According to DFT-r2SCAN, Sc2NS (space group P6_3/mmc, no. 194) has a (ρλ)_max (worst transport axis) of 84.0 ×10⁻¹⁶ Ω m².

According to DFT-r2SCAN, Co3Ir (space group I4/mmm, no. 139) has a N(EF) including spin-orbit coupling of 0.76 per eV per atom and an atomisation energy per atom including spin-orbit effects of 5.04 eV/atom.